DFT results

A neutral vanadium antisite on the Ca site in Ca₂VO₃ (Immm) (pure-element reservoirs, 36-atom supercell) was studied in r2SCAN+D3(BJ), where its formation energy equals 2.33 eV.
Pb3Hg3SeTe2S3 (Cm) was studied in r2SCAN (remark: doubtful), where its harmonic average of the effective mass of holes over crystal directions equals 0.753 mₑ.
Within SOGGA, the (11-20) surface of Ta4AuSiC2 (P-6m2) (7.9 Å film) (remark: doubtful: it includes the strain energy of another functional's geometry) is found to have a γ_surf of 2.94 J m⁻².
Within vdW-DF2, a (101̄0)-cut slab of Zr₃Mn₃Ge₂Si (thickness ≈ 11 Å, indices referred to the ordered cell) is found to have a vacuum work function of 3.47 eV.